According to r2SCAN, the recoil ejection of SiCl from the surface of (111)-oriented Si slab with each top Si atom singly terminated by Cl (SiCl with 3 Si-Si bonds to the surface given a translational kick straight out along the normal, its Si starting 2.06 Å under the highest atom, in a 1.15 nm² cell at 0 K) has a mean length of its Si-Si bonds to the surface (before the kick) of 2.35 Å, a Si-Cl bond length within the group (before the kick) of 2.06 Å and a summed Bader atomic charges of the moiety before the momentum kick of 0.04 e.